First-principles data

formula, system, functional, remark, result
clean TiN(100) surface, "reaction Mo(cht)(CO)3 → Mo(cht)(CO)2* + CO* (Mo(cht)(CO)3 = tricarbonyl(cycloheptatriene)molybdenum) at a full inhibitor layer of acetylacetone (enol) (bound by Hacac → C5H7O2* + ½ H2; 3.4 per nm²), 1.78 nm² cell, gas at 10 Pa", transition-state theory on r2SCAN+rVV10, "not checked against measurements; from a constrained structure, not a true saddle; its electronic state is in doubt; with estimated vibrations", "Arrhenius activation energy Ea with the adsorbed state as initial state, T = 250 °C 4.14 eV; log10(ν / s⁻¹) of the reaction out of the adsorbed state at 250 °C 10.8; base-10 logarithm of the unimolecular rate constant from the adsorbed state in s⁻¹ at 250 °C -29.1"
bare (110) face of tungsten, "reaction ZrCl4 → ZrCl3* + Cl* at a full inhibitor layer of aniline (bound by aniline → C6H6N* + ½ H2; 2.7 per nm²), 1.48 nm² cell, gas at 10 Pa", transition-state theory on optB88-vdW//r2SCAN+rVV10, "not checked against measurements; the product can fall back, so it assumes a further step that takes 1 s; with estimated vibrations", "log10 of the net rate per site in s⁻¹ at 150 °C, ignoring competing reactions -1.4; log10 of the net rate per site in s⁻¹ at 250 °C, ignoring competing reactions -3.7; log10 of the net rate per site in s⁻¹ at 350 °C, ignoring competing reactions -5.3"
"Cl-covered m-HfO2(-111) (terminal: 2.3 nm⁻², bridging: 6.9 nm⁻²)", "reaction Ru(dmbd)(CO)3 → Ru(dmbd)(CO)2* + CO (Ru(dmbd)(CO)3 = tricarbonyl(2,3-dimethylbutadiene)ruthenium), 1.31 nm² cell, gas at 10 Pa", transition-state theory on r2SCAN+rVV10, this method missed its lab check on sticking probabilities; includes the strain of a crowded layer, "Arrhenius activation energy Ea with the adsorbed state as initial state, T = 250 °C 1.72 eV; log10(ν / s⁻¹) of the reaction out of the adsorbed state at 250 °C 14.0; base-10 logarithm of the unimolecular rate constant from the adsorbed state in s⁻¹ at 250 °C -2.5; log10 of the reverse rate constant in s⁻¹ at 250 °C 8.9; log10 of the reaction probability at 250 °C -15.7"
bare Ru(0001), "reaction [C6H15O3Si]* + HfCp2Me2 → Me* + [C6H15O3Si]Hf(C5H5)2Me* (HfCp2Me2 = bis(cyclopentadienyl)dimethylhafnium) at a full inhibitor layer of trimethoxy(propyl)silane (bound by Si(nPr)(OMe)3 → SiC6H15O3* + ½ H2; 1.9 per nm²), less one molecule per cell,, 1.57 nm² cell, gas at 10 Pa", transition-state theory on r2SCAN+rVV10, "not checked against measurements; from a constrained structure, not a true saddle; the product can fall back, so it assumes a further step that takes 1 s; with estimated vibrations", "log10 of the net rate per site in s⁻¹ at 150 °C, ignoring competing reactions -12.5; log10 of the net rate per site in s⁻¹ at 250 °C, ignoring competing reactions -9.8; log10 of the net rate per site in s⁻¹ at 350 °C, ignoring competing reactions -9.5"